[r2SCAN] D019 WCo3 (space group P63/mmc): Fermi-level density of states = 0.67 per eV per atom
[r2SCAN] Pd5Pt6Au (space group Immm): Fermi-level density of states = 1.58 per eV per atom
[r2SCAN] GaY4PS2 (space group P2/m, No. 10): Fermi-level density of states = 0.20 per eV per atom
[r2SCAN] Y2Pd6Si (space group Fm-3m): Fermi-level density of states = 0.37 per eV per atom
[r2SCAN] ScHf3Ru4 (space group Pmmm): Fermi-level density of states = 0.22 per eV per atom
[r2SCAN] B20 MnSi (space group P213, No. 198): Fermi-level density of states = 0.25 per eV per atom
[r2SCAN] TiZr3Mg (space group C2/m, No. 12): Fermi-level density of states = 0.83 per eV per atom
[r2SCAN+rVV10] Y3SbSe2 (space group P-3m1): Fermi-level density of states = 0.39 per eV per atom
[r2SCAN] GaMoTa (space group I4mm, No. 107): Fermi-level density of states = 0.32 per eV per atom
[r2SCAN] Cu2Ni7La3 (space group R-3m, No. 166): Fermi-level density of states = 0.61 per eV per atom
[r2SCAN] Ga5PtPdCa (space group Imm2, No. 44): Fermi-level density of states = 0.25 per eV per atom
[r2SCAN] Mn4TiZr (space group C2/m, No. 12): Fermi-level density of states = 0.52 per eV per atom
[r2SCAN+rVV10] Y6Si2Te3S (space group C2/m, No. 12): Fermi-level density of states = 0.33 per eV per atom
[r2SCAN] NiTiAs (space group Pnma, No. 62): Fermi-level density of states = 0.65 per eV per atom
[r2SCAN] V4GaAl3 (space group C2/m): Fermi-level density of states = 0.36 per eV per atom
[r2SCAN] Zn3AgMn (space group Cmcm, No. 63): Fermi-level density of states = 0.23 per eV per atom
[r2SCAN] Pd2AuSn2 (space group P-3m1): Fermi-level density of states = 0.26 per eV per atom
[r2SCAN+rVV10] BiAg2BaP (space group P4/nmm, No. 129): Fermi-level density of states = 0.24 per eV per atom
[r2SCAN] Pt6ScSb (space group P4/mmm, No. 123): Fermi-level density of states = 0.40 per eV per atom
[r2SCAN] YCeP2 (space group R-3m, No. 166): Fermi-level density of states = 0.78 per eV per atom
[r2SCAN] In4IrNiY2 (space group Amm2, No. 38): Fermi-level density of states = 0.55 per eV per atom
[r2SCAN+rVV10] Ca2In3Bi3 (space group Pmmm): Fermi-level density of states = 0.41 per eV per atom
[r2SCAN] Al6GaCuLa2 (space group P4mm, No. 99): Fermi-level density of states = 0.28 per eV per atom
[r2SCAN] AlNi4Fe (space group C2/m, No. 12): Fermi-level density of states = 0.63 per eV per atom
[r2SCAN] AgYLaCa (space group P4mm, No. 99): Fermi-level density of states = 0.86 per eV per atom
[r2SCAN] Fe4NbZr5 (space group P4/mmm, No. 123): Fermi-level density of states = 0.64 per eV per atom
[r2SCAN] Ga3Sc10Sb3 (space group P-62m, No. 189): Fermi-level density of states = 0.56 per eV per atom
[r2SCAN] Zn5CuCa6 (space group Cmmm, No. 65): Fermi-level density of states = 0.62 per eV per atom
[r2SCAN] OsNiLuSi2 (space group I-4m2, No. 119): Fermi-level density of states = 0.37 per eV per atom
[r2SCAN] AlInY2 (space group P4/mmm, No. 123): Fermi-level density of states = 0.41 per eV per atom
[r2SCAN] Ta3Cu2S6 (space group Cmc21, No. 36): Fermi-level density of states = 0.26 per eV per atom
[r2SCAN+rVV10] Co2SeS (space group P2): Fermi-level density of states = 0.48 per eV per atom